Calculated properties

The (10-10) surface of hexagonal-diamond Ge in P63/mmc (6.9 Å film, hydrogen-capped) was studied in DFT (LDA), where its surface energy γ relative to the bulk crystal and gas-phase H2 equals 0.166 J m⁻².